DFT results

## amorphous In-Ga-Zn-O (In:Ga:Zn = 5:1:3), O atom (bonded to 3 In and 1 Zn; 3.20 Å from the defect) at an O vacancy (charge 0; the missing O was bonded to 2 In and 2 Zn; nearest metals Zn at 1.5 Å, In at 1.9 Å, In at 2.0 Å, Zn at 2.9 Å and Zn at 3.5 Å)
HSE06 on r²SCAN geometries results
remark: such values missed their lab check; a learned potential made the glass; the structure isn't a minimum in HSE06
electric quadrupole coupling constant C_Q of the O-17 nucleus: -2.23 MHz

## amorphous Ga-Zn oxide (Ga:Zn = 1:5), O atom (bonded to 1 Ga and 3 Zn at 1.95 to 2.11 Å), defect-free, quenched sample 3
HSE06 on r²SCAN geometries results
remark: such values missed their lab check; a learned potential made the glass
electric quadrupole coupling constant C_Q of the O-17 nucleus: 2.03 MHz

## non-crystalline In2O3, O atom (bonded to 4 In; 3.93 Å from the defect) at interstitial H (charge -1; as H on metal; nearest metals In at 2.1 Å, In at 2.2 Å, In at 2.4 Å, In at 2.5 Å and In at 3.2 Å)
LAK on r²SCAN geometries results
remark: such values missed their lab check; a learned potential made the glass; usually not the lowest form at this charge; includes a lasting rearrangement of the glass; the sign means little, as η is near 1
electric quadrupole coupling constant C_Q of the O-17 nucleus: -2.26 MHz

## amorphous In-Ga-Zn-O (In:Ga:Zn = 1:4:1), O atom (bonded to 2 Ga and 2 Zn; to 3 Ga and 1 Zn without the defect; 2.79 Å from the defect) at interstitial H (charge -1; as a hydroxyl; nearest metals Zn at 2.4 Å, Ga at 2.5 Å, In at 2.6 Å, Zn at 2.7 Å and Zn at 2.7 Å)
LAK on r²SCAN geometries results
remark: such values missed their lab check; a learned potential made the glass; it may ionize in a larger cell; metals trap two of the electrons, and in HSE06 such forms are almost never as stable as charge +1
electric quadrupole coupling constant C_Q of the O-17 nucleus: -4.16 MHz

## amorphous InGaO_x (In/Ga = 2/1), O atom (neighbours Ga at 1.90 Å (which has 4 O), Ga at 1.90 Å (4 O), In at 2.08 Å (6 O); 2.56 Å from the defect) at an O vacancy holding one H (charge -1; as H on metal; the missing O was bonded to 1 In and 2 Ga; nearest metals Ga at 1.8 Å, Ga at 2.0 Å, In at 2.4 Å, Ga at 2.8 Å and In at 3.1 Å)
LAK on r²SCAN geometries results
remark: such values missed their lab check; a learned potential made the glass; it may ionize in a larger cell; metals trap two of the electrons, and in HSE06 such forms are almost never as stable as charge +1
electric quadrupole coupling constant C_Q of the O-17 nucleus: 4.82 MHz
asymmetry parameter of the nuclear quadrupole interaction: 0.10

## amorphous InGaO_x (In/Ga = 3/1), O atom (bonded to 1 In and 2 Ga; to 2 Ga without the defect; 3.70 Å from the defect) at interstitial H (charge +1; as a hydroxyl; nearest metals Ga at 2.2 Å, In at 2.6 Å, In at 3.0 Å, Ga at 3.1 Å and In at 3.2 Å)
LAK on r²SCAN geometries results
remark: such values missed their lab check; a learned potential made the glass
electric quadrupole coupling constant C_Q of the O-17 nucleus: 4.24 MHz

## amorphous InGaO_x (In/Ga = 1/2), O atom (bonded to 1 In and 2 Ga; 3.90 Å from the defect) at interstitial H (charge -1; as H on metal; nearest metals Ga at 1.6 Å, In at 2.5 Å, Ga at 2.7 Å, Ga at 2.8 Å and In at 3.5 Å)
LAK on r²SCAN geometries results
remark: such values missed their lab check; a learned potential made the glass; usually not the lowest form at this charge; includes a lasting rearrangement of the glass
electric quadrupole coupling constant C_Q of the O-17 nucleus: 3.62 MHz

## amorphous In-Ga-Zn-O (In:Ga:Zn = 2:1:3), O atom (bonded to 2 In and 2 Zn at 1.98 to 2.25 Å), pristine, quenched model 7
HSE06 on r²SCAN geometries results
remark: such values missed their lab check; a learned potential made the glass
electric quadrupole coupling constant C_Q of the O-17 nucleus: 2.55 MHz